Within DFT-r2SCAN, a (001) slab of rubidium oxide RbO3 in #14 (film 11.2 angstroms in thickness) (remark: doubtful: it includes the strain energy of another functional's geometry) is found to have a surface energy σ of 0.14 J m-2.
Mo4SSe4Te3 in #8 was studied in GW (G0W0 from r²SCAN), where its calculated largest gap near E_F equals 0.904 eV and its calculated gap between the highest occupied and lowest unoccupied levels equals 0.904 eV.